## α-cristobalite SiO2(101) with 4.9 single silanols per nm², surface O atom (bonded to Si, and to V of the adsorbate; 0.1 Å above the adsorbate-free surface's top heavy atom) beside the adsorbed product of the step O-H* + VOCl3 → O-VOCl2* + HCl, coverage 0.61 per nm²
r2SCAN ΔSCF on r2SCAN+rVV10 geometries results
remark: its lab check passed, but had no case like this; the product may have lower forms
O 1s BE (vs. E_vac of the adsorbate-free surface, one-point calibration to experiment): 537.93 eV
ΔEB(O 1s) relative to the substrate line: -0.04 eV
initial-state contribution to the O 1s core-level shift relative to the substrate peak: 0.95 eV
final-state (screening) contribution to the O 1s binding energy shift from the substrate line: -0.99 eV

## AlN, H-vacancy pair (Hᵢ–v_Al), charge +1, spin 3/2, about Cs symmetry, nucleus: Al with 4 N at 1.87 to 1.90 Å, 1.9 Å from the atom with the most spin, mean of 2 alike
HSE06 results
remark: a state with opposed spins is lower; the ground state is unsure
²⁷Al quadrupolar coupling constant: 5.09 MHz
asymmetry of the EFG tensor: 0.09
∫(ρ↑ − ρ↓) dV over the atom's Voronoi cell: 0.002 electrons
s-orbital spin population in the atom's PAW sphere: -0.003 electrons
local p-channel spin population (PAW-sphere projection): -0.005 electrons
d-projected spin magnetization within the atom's PAW sphere: 0.004 electrons